Simulation summary

compound	space group	system	method	result
B-ditantalum pentoxide	C2/c	chromium interstitial, at the defect's most favorable μ limit	r2SCAN with HSE06 band edges	formation energy with Fermi level at valence band top (charge +4) -11.93 eV; formation energy with Fermi level at valence band top (charge +3) -10.55 eV; formation energy with Fermi level at valence band top (charge +2) -6.64 eV; formation energy with Fermi level at valence band top (charge +1) -2.61 eV; formation energy with Fermi level at valence band top (charge 0) 1.68 eV
LaYAu2Ga2	P-3m1	-	r2SCAN	field gradient Vzz (Au) 29.6 ×10²¹ V/m²; field gradient's asymmetry (Au) 0.00; quadrupole coupling size (Au) 391 MHz; highest NQR line (Au) 196 MHz
Y4IrTe2Se	P2/m	Mössbauer hyperfine parameters of 193Ir	r2SCAN+rVV10	quadrupole splitting (Ir) -1.82 mm/s; field gradient Vzz (Ir) -11.8 ×10²¹ V/m²; field gradient's asymmetry (Ir) 0.02
ZrRhAuZn	I-4m2	Mössbauer hyperfine parameters of 197Au	r2SCAN	quadrupole splitting (Au) -0.33 mm/s; field gradient Vzz (Au) -3.09 ×10²¹ V/m²; field gradient's asymmetry (Au) 0.00
Zr4FeGa	P4/mcc	-	r2SCAN	Curie temperature 431 K; mean field temperature 703 K; Curie Weiss temperature 703 K; magnon bandwidth 329 meV
RaAuAmSe3	Cmcm	197Au Mössbauer spectrum	r2SCAN+rVV10	quadrupole splitting (Au) -0.96 mm/s; field gradient Vzz (Au) -8.51 ×10²¹ V/m²; field gradient's asymmetry (Au) 0.62
RbZn(HSeO3)2Br	P2/c	at T = 300 K	r2SCAN	lattice thermal conductivity within one 100 nm grain (b) 0.54 W/(m K)
Sr2AgWO6	C2/m	-	r2SCAN shifted to the HSE06 gap	direct absorption at 589 nm 75 per μm